Simulation summary

## ferroelectric Pca2_1 Hf0.5Zr0.5O2(001) film sandwiched between Ti-terminated TiN(111) electrodes under short-circuit conditions, t = 8 cation layers, ordered alloy, B1 TiN strain-matched to the film, abrupt monodomain model, P = 0 for cubic fluorite, 1/2 excess F per outermost cation at the top interface, P pointing from top to bottom
LDA on r2SCAN+rVV10 geometries results
remark: not checked against measurements; the reference film became distorted at an interface; includes any change in the interface's reconstruction
energy change from the stoichiometric interface (relative to F2 at 0 K, uncorrected): -4.83 eV per F added